WC run on PbCdTe2 in P-4m2 finished: electron band mass = 0.71 m₀
r2SCAN+D3(BJ) run on C2N2Te in Cmce, at 3 GPa finished: electron band mass = 0.80 m₀
mTASK run on Ag2InAsTe4 in I-4 finished: electron band mass = 0.36 m₀
PBEsol run on MgZn2InGaO6 in Pm, +1.5% biaxial strain in the (001) plane, other dimensions held finished: electron band mass = 0.18 m₀
PBEsol run on N-Nb2O5 in C2/m, -3.6% biaxial strain in the (001) plane (remark: doubtful: the cell isn't fully relaxed) finished: electron band mass = 0.80 m₀ [experiment: unstrained Nb2O5 (phase not stated): electron mass = 3 m_e (density-of-states)]
r2SCAN run on CsYbO2 in R-3m finished: electron band mass = 0.45 m₀
vdW-DF-cx run on tetragonal LaVO4 finished: electron band mass = 1.17 m₀
vdW-DF-cx run on skippenite (Bi2Se2Te) in R-3m, +3% biaxial strain in the (11-20) plane finished: electron band mass = 0.14 m₀
revTPSS run on Ag3P11 in Cm finished: electron band mass = 0.48 m₀
PBEsol run on Sr3WO6 in C2/m, -1% biaxial strain in the (010) plane finished: electron band mass = 0.93 m₀
r2SCAN+D3(BJ) run on Mo2W2S7Te in P3m1 finished: electron band mass = 0.42 m₀
LDA run on C16H10ZnN4O2 in P-1 (remark: doubtful) finished: electron band mass = 4.48 m₀
r2SCAN+D3(BJ)-ATM run on LuSF in R-3m, +3.38% shear strain between [0001] and [11-20] (remark: doubtful) finished: electron band mass = 0.54 m₀
rSCAN run on RbK4CuAs2 in R-3m finished: electron band mass = 0.23 m₀
BEEF-vdW run on Cs2ZnSi in Cmcm, -3% biaxial strain in the (001) plane, other dimensions held finished: electron band mass = 0.48 m₀
r2SCAN run on Ga4TaNb3O16 in C2, -2.4% uniaxial strain along [001] finished: electron band mass = 1.32 m₀
r2SCAN run on Mg2Zn3Se3Te2 in R3m, at 1 GPa finished: electron band mass = 0.15 m₀
rVV10 run on C4H5IN2O in P-1 (remark: doubtful) finished: electron band mass = 1.37 m₀
r2SCAN+D3(BJ) run on C46H54Si2 in P-1, at 2 GPa finished: electron band mass = 2.83 m₀
r2SCAN+D3(BJ) run on Bi4S3Te3 in Cm finished: electron band mass = 0.24 m₀
optPBE-vdW run on SnWO5 in C2, +3% uniaxial strain along [010], other dimensions held finished: electron band mass = 1.45 m₀
rVV10 run on C18H12N4 in P-1 (remark: doubtful) finished: electron band mass = 1.36 m₀
rVV10 run on C12H10Cl2ZnN2O4 in P-1, -3% uniaxial strain along [100] finished: electron band mass = 2.37 m₀
r2SCAN run on KCuBi2O2Se2 in P-4m2 finished: electron band mass = 0.18 m₀